Calculated properties

RhAl5 in P4/mmm
functional: MACE-MPA-0 (machine-learned potential)
formation energy: -0.34 eV/atom

CaZnOTe in P63mc
functional: SCAN
remark: doubtful: it includes the strain energy of another functional's geometry
formation energy: -1.76 eV/atom

TlLiZn3O4 in Cm
functional: DFT (LDA)
remark: doubtful: it includes the strain energy of another functional's geometry
formation energy: -1.56 eV/atom

ZrGa2Al in P4/mmm
functional: DFT-HSE06
formation energy: -0.51 eV/atom